MoCuRu3Ni3 intermetallic (Pmm2, No. 25) was studied in vdW-DF2, where its density of states within about 0.4 eV of the Fermi level equals 1.176 states/eV per atom and its energy of mixing from MoRu4Ni3 and MoCu4Ni3 in the Pmm2 structure equals -28.13 meV/atom.
the vanadium tungsten molybdenum germanide VWMoGe6 (Fmm2, No. 42) was studied in PET-OMat-S (machine-learned potential), where its bulk modulus equals 149 GPa.
Within HISS, the (001) surface of Ga4SiO8 (C2/m) (15.1 Å film) is found to have an ionization energy of 8.45 eV.
The (010) face of Ag2H2F5 (Immm, No. 71) (4.8 Å film) was studied in PBEsol, where its work function equals 7.33 eV.
The (100) face of RuAl3 intermetallic (P42/mnm, No. 136) (9.7 Å film) was studied in TM, where its work function equals 4.10 eV.
Within PBEsol, an As substitutional on Te (As_{Te}) (6-fold site) in AgTeO3 (P21/m, No. 11) (1 in 8) is found to have a net spin moment of the cell of 1 μB and a largest spin moment on one atom of 0.139 μB.
The (100) surface of CaNiRuGe2 (I-4m2) (8.0 Å film) was studied in HSE06, where its computed band gap equals 0.00 eV.
In3GaN2As2 (Cm) was studied in PBEsol, where its shear modulus (Hill average) equals 36.75 GPa, its Young's modulus (Hill average) equals 96.77 GPa, its Poisson's ratio (Hill average) equals 0.317, its Vickers hardness (empirical estimate) equals 5.549 GPa, its longitudinal speed of sound in a polycrystal equals 4.681 km/s and its transverse speed of sound in a polycrystal equals 2.425 km/s.
A (11-20) surface slab of scandium tin nitride Sc2SnN (about 10 Å thick (on the ordered crystal's own axes), with Y for the outermost Sc) was studied in HSEsol, where its density of states within about 0.2 eV of the Fermi level equals 0.377 states/eV per atom.
A (10-10) film of Fe3Sn (about 9 Å thick, with Ga for the outermost Sn) was studied in HSE06, where its computed band gap equals 0.00 eV.
Within PET-OMat-S (machine-learned potential), Si substituting for Sb in CdSb2 (I4122) (1 in 16) is found to have a substitution energy of 0.71 eV.
Within r2SCAN, a (11-20) surface slab of magnesium titanium oxide MgTi3O6 (about 8 Å thick (on the ordered crystal's own axes), with N for the outermost O) is found to have an ionization energy of 6.20 eV.
Within HSE06, a neutral Zn-on-Cd antisite in CdZnGeO4 (Cmcm) (28-atom cell) is found to have a computed widest gap near the Fermi level of 3.018 eV and a computed gap between filled and empty levels of 3.018 eV.
A (110) surface slab of Mg4AgIn5 intermetallic (about 9 Å thick, with Sn for the outermost In) was studied in HISS, where its computed band gap equals 0.00 eV.
Within r2SCAN, the (11-20) face of indium gallium phosphide InGa4P5 (R3m, No. 160) (5.9 Å film) (remark: doubtful: it includes the strain energy of another functional's geometry) is found to have a surface energy of 0.88 J/m².
A 2D sheet of ZrSe2Br2 (P-1, No. 2) (2 layers) was studied in HSE06+D3, where its cleavage energy equals 0.18 J/m².
Within r2SCAN, the (11-20) face of La2Zr3Zn2 intermetallic (R3m, No. 160) (10.2 Å film) is found to have a mean distance to the nearest neighbour of 2.869 Å, a distance between the film's outermost nuclei of 8.761 Å and a shortest distance between two atoms of 2.681 Å.
Within PBEsol, ScVAsPO8 (Cm, No. 8) is found to have a largest spin moment on one atom of 1.398 μB and an energy of mixing from ScVP2O8 and ScVAs2O8 in the C2/m structure of 6.622 meV/atom.
The (11-20) face of BaIrRhCu intermetallic (R3m, No. 160) (8.7 Å film) was studied in BEEF-vdW, where its magnetic moment equals 0.00 μB per atom.
Mg3LuSc2N3O3 (C2/m, No. 12) was studied in r²SCAN+rVV10 (remark: doubtful: it includes the strain energy of another functional's geometry), where its energy of mixing from MgScNO and MgLuNO in the P4/mmm structure equals 8.109 meV/atom.
Hf3Ru4Al (Pmmm) was studied in r2SCAN, where its lattice constant a equals 3.206 Å, its lattice constant b equals 4.461 Å, its lattice constant c equals 8.942 Å, its density equals 12.55 g/cm³, its mean distance to the nearest neighbour equals 2.704 Å and its mean distance from Hf to its 8 nearest neighbours equals 2.756 Å.
Mg3Lu4Co2 intermetallic (P2/m, No. 10) was studied in PBEsol, where its formation energy equals -0.15 eV per atom.
The (100) face of indium aluminum selenide InAlSe2 (C2/c, No. 15) (12.0 Å film) was studied in BLYP (remark: doubtful: it includes the strain energy of another functional's geometry), where its surface energy equals 0.08 J/m².
The (100) face of Sr7Ca3 intermetallic (P-1, No. 2) (11.1 Å film) was studied in v2-sregTM, where its work function equals 2.61 eV.